## amorphous InGaZnO4 with a low mass density of 4.75 g cm⁻³, In atom (bonded to 5 O at 2.03 to 2.32 Å), melt-quench model no. 4, without defects
r2SCAN with semicore states results
remark: such values missed their lab check, which had only other elements; a learned potential made the glass
¹¹⁵In NMR quadrupolar coupling parameter C_Q: 316 MHz

## lanthanum- and gallium-doped Pca2_1 ZrO2 with the two dopants on 3.12% and 3.12% of the cation sites respectively and 1.56% of the O sites vacant for charge compensation, at zero stress, single quasirandom Zr30LaGaO63 supercell without domain walls, tensor axes: 1 long axis, 3 along P (P = 0 in fluorite)
r²SCAN results
remark: not checked against measurements
C44: 83 GPa
C55: 78 GPa
C66: 107 GPa